Computed values

r2SCAN+rVV10 predicts that the reaction P=O + H2O → P(OH)-OH of one molecule with one P=O bond in borophosphosilicate glass with three B and two P to 14 Si (modelled as Si28B6P4O75) (at one 1.46 Å bond picked for a low product, with the attacked P bonded to 4 O, and the double bond's O to 1 P) (remark: the glass is a bond-switching model; other bonds change too) has a zero-point correction to the energy of the molecule beside the bond before it reacts (relative to the free gas and the empty glass) of 0.15 eV and a zero-point correction to the reaction energy (from the free gas and the empty glass) of 0.14 eV.
r2SCAN+rVV10 gives the reaction Si-Si + HF → Si-F + H-Si of one molecule with one Si-Si bond in hydrogenated amorphous Si network (H12Si108) in which 10% of the atoms are H (for a typical Si–Si bond of 2.37 Å, with 4 Si neighbors on the attacked atom and 4 on the leaving atom, whose other bonds make angles of 90°, 96° and 116° with this bond) (remark: a learned potential made the glass; some cells of the glass have a lower form) a zero-point correction to the energy of the molecule beside the bond before it reacts (relative to the free gas and the empty glass) of 0.02 eV and a zero-point correction to the reaction energy (from the free gas and the empty glass) of 0.02 eV.
r2SCAN+rVV10 gives the reaction Si-CH3 + H2O → Si-OH + CH4 of one molecule with one Si-CH3 bond in amorphous SiCN:H dielectric whose H atomic fraction is 39% (represented by Si36N22C28H54) (attack at the Si of one SiN2C2 unit, 1.85 Å bond picked for low final-state energy, leaving C attached to 3 H and 1 Si at 108°, 110° and 114° to this bond) (remark: the glass is a bond-switching model) a zero-point correction to the energy of the molecule beside the bond before it reacts (relative to the free gas and the empty glass) of 0.07 eV, a zero-point correction to the transition-state energy (relative to the free gas and the empty glass) of -0.02 eV and a zero-point correction to the reaction energy (from the free gas and the empty glass, with the by-product removed to the gas) of 0.01 eV.
r2SCAN+rVV10 gives the reaction Si-N + NH3 → Si-NH2 + H-N of one molecule with one Si-N bond in silicon-rich hydrogenated amorphous silicon nitride (SiN:H) with 13% H (modelled as Si52N56H16) (at one 1.78 Å bond picked for a low transition state, with the attacked Si bonded to 3 N and 1 Si, and the leaving N to 3 Si at angles of 103° and 113° to the bond) (remark: the glass is a bond-switching model) a zero-point correction to the energy of the molecule beside the bond before it reacts (relative to the free gas and the empty glass) of 0.14 eV, a zero-point correction to the transition-state energy (relative to the free gas and the empty glass) of -0.01 eV and a zero-point correction to the reaction energy (from the free gas and the empty glass) of 0.10 eV.
r2SCAN+rVV10 gives the reaction Si-O + HCl → Si-Cl + H-O of one molecule with one Si-O bond in carbon-doped oxide (SiCOH) with one CH3 for every three Si (amorphous Si30C10O55H30 model) (for one representative 1.62 Å Si–O bond, attacked Si coordinated by 4 O, leaving O by 2 Si, Si–O–Si angle 137°) (remark: the glass is a bond-switching model) a zero-point correction to the energy of the molecule beside the bond before it reacts (relative to the free gas and the empty glass) of 0.06 eV and a zero-point correction to the reaction energy (from the free gas and the empty glass) of 0.13 eV.
r2SCAN+rVV10 gives the reaction Si-CH3 + HCl → Si-Cl + CH4 of one molecule with one Si-CH3 bond in p-OSG (SiCOH) with 2 CH3 per 3 Si (cell composition Si27C18O45H54) (representative scissile bond of 1.83 Å, attacked Si center bearing 3 O and 1 C, departing C bearing 3 H and 1 Si, angled 110°, 111° and 111° from that bond) (remark: the glass is a bond-switching model) a zero-point correction to the energy of the molecule beside the bond before it reacts (relative to the free gas and the empty glass) of 0.05 eV, a zero-point correction to the transition-state energy (relative to the free gas and the empty glass) of 0.05 eV and a zero-point correction to the reaction energy (from the free gas and the empty glass, with the by-product removed to the gas) of 0.08 eV.
r2SCAN+rVV10 predicts that the reaction Ti-O + H2 → Ti-H + H-O of one molecule with one Ti-O bond in a-TiO2 (scission of a representative 1.92 Å bond, with 6 O around the attacked titanium and 3 Ti around the leaving oxygen, whose other bonds lie 102° and 160° from it) (remark: a learned potential made the glass) has a zero-point correction to the energy of the molecule beside the bond before it reacts (relative to the free gas and the empty glass) of 0.16 eV.
r2SCAN+rVV10 predicts that the reaction Sc-O + H2O → Sc-OH + H-O of one molecule with one Sc-O bond in a-Sc2O3 (attack at the Sc of one ScO7 unit, on a typical 2.31 Å bond whose leaving O is shared by 4 Sc at 90°, 100° and 132° to it) (remark: a learned potential made the glass; other bonds change too) has a zero-point correction to the energy of the molecule beside the bond before it reacts (relative to the free gas and the empty glass) of 0.04 eV and a zero-point correction to the reaction energy (from the free gas and the empty glass) of 0.16 eV.